Simulation summary

Formula; Space group; Method; Energy liberated by reaction with solid Al [eV per Al atom]; First-step aluminum uptake by weight of starting material [%]
D022 zirconium trialuminide; I4/mmm; r2SCAN meta-GGA; 0.00; 0.0
YGa₂; P6/mmm; r2SCAN meta-GGA; 0.00; 0.0
hafnium monosilicide (HfSi); Cmcm; r2SCAN meta-GGA; 0.02; 39.2